First-principles data

compound	case	functional	remark	Ē_seg per solute atom from the most stable bulk Cu site, negative if bound [eV]
Cl at the asymmetric 52.2° grain boundary (3 -4 0)/(2 -11 10) (Σ75) in fcc Cu	lowest arrangement found, 2.09 solute atoms per nm²	RPBE	not checked against measurements; the solute changed the boundary's structure	-1.45